Calculated properties

Q: What does DFT (r2SCAN) give for monoclinic Al7 Ca5 Cu16 La1 (space group Cm, #8)?
A: The G is 31 GPa and the E-modulus is 81 GPa.

Q: What does DFT (r2SCAN) give for monoclinic Gd8 O19 Si4 (space group P2_1, #4)?
A: The G is 56 GPa and the E-modulus is 146 GPa.

Task: estimate the DFT (r2SCAN) result for VGaGe (space group Fdd2).
Answer: G 92 GPa and E-modulus 215 GPa

Task: estimate the r2SCAN+rVV10 result for tetragonal Ta8 W1 (space group I4/mmm, #139).
Answer: G 76 GPa and E-modulus 203 GPa

Q: What does DFT (r2SCAN) give for monoclinic ordered Hf0.5Ti2.5C2 (space group C2/m, #12)?
A: The G is 115 GPa and the E-modulus is 285 GPa.

Q: What does r2SCAN+U give for monoclinic Cu2 O3 Ti1 (space group C2/m, #12)?
A: The G is 26 GPa and the E-modulus is 74 GPa.

Q: What does DFT (r2SCAN) give for Hf2ReIr (space group Fm-3m)?
A: The G is 117 GPa and the E-modulus is 299 GPa.

Task: estimate the DFT (r2SCAN) result for trigonal Ag9 Li7 Pt2 Sn6 (space group P3m1, #156).
Answer: G 33 GPa and E-modulus 85 GPa

Q: What does DFT (r2SCAN) give for monoclinic Bi1 O4 Ti2 (space group C2/m, #12)?
A: The G is 18 GPa and the E-modulus is 46 GPa.

Q: What does r2SCAN+rVV10 give for rhombohedral Cr1 Ga1 Se3 (space group R3m, #160)?
A: The G is 27 GPa and the E-modulus is 68 GPa.

Task: estimate the DFT (r2SCAN) result for tetragonal Al2 Hf1 Os2 (space group I4/mmm, #139).
Answer: G 146 GPa and E-modulus 360 GPa

Q: What does DFT (r2SCAN) give for Sc7Ta8N16 (space group P-3m1)?
A: The G is 193 GPa and the E-modulus is 469 GPa.

Q: What does DFT (r2SCAN) give for CoAl4 (space group Cmmm)?
A: The G is 75 GPa and the E-modulus is 185 GPa.

Task: estimate the DFT-PBEsol result for orthorhombic Rh1 W1 (space group Pmma, #51).
Answer: G 162 GPa and E-modulus 416 GPa

Q: What does r2SCAN+rVV10 give for Mo3OsIr3 (space group P63/m)?
A: The G is 174 GPa and the E-modulus is 448 GPa.

Task: estimate the r2SCAN+rVV10 result for tetragonal Hf3 S1 Se1 (space group I4mm, #107).
Answer: G 64 GPa and E-modulus 155 GPa

Q: What does DFT (r2SCAN) give for SrBe2As2 (space group I4/mmm)?
A: The G is 33 GPa and the E-modulus is 86 GPa.

Q: What does DFT (r2SCAN) give for SrSc4Ru4 (space group P4/nmm)?
A: The G is 24 GPa and the E-modulus is 64 GPa.

Q: What does DFT (r2SCAN) give for rhombohedral N5 Sc4 Y1 (space group R-3m, #166)?
A: The G is 155 GPa and the E-modulus is 370 GPa.

Q: What does DFT (r2SCAN) give for monoclinic Be9 C3 N2 (space group P2/m, #10)?
A: The G is 203 GPa and the E-modulus is 459 GPa.

Task: estimate the DFT (r2SCAN) result for cubic Ir1 Pd1 Si1 (space group F-43m, #216).
Answer: G 84 GPa and E-modulus 224 GPa

Task: estimate the DFT (r2SCAN) result for orthorhombic B4 O7 Sr1 (space group P2_12_12, #18).
Answer: G 133 GPa and E-modulus 312 GPa

Task: estimate the DFT (r2SCAN) result for Ba2GaRhSe5 (space group P-1).
Answer: G 19 GPa and E-modulus 48 GPa

Q: What does r2SCAN+rVV10 give for monoclinic Ac1 O4 Ta1 (space group P2/c, #13)?
A: The G is 58 GPa and the E-modulus is 153 GPa.